{"formula": "Ca2Pd5Cu2In intermetallic", "sg": "No. 127", "case": "manganese dissolved at low concentration", "xc": "DFT (r2SCAN)", "remark": "it replaces In; with a chemical potential of -0.93 eV for the replaced atom", "enthalpy of solution from the pure element [eV]": 0.00}